Calculated properties

alpha-magnesium chloride, two-dimensional crystal, 4 ML
functional: PBE+D3(BJ)
theoretical smallest direct gap: 5.742 eV
experiment: bulk MgCl2 (R-3m): band gap = 9.2 eV

K2HgO2 in I4/mmm, (110) surface, 8.3 Å film
functional: HSE06@PBE
theoretical smallest direct gap: 3.798 eV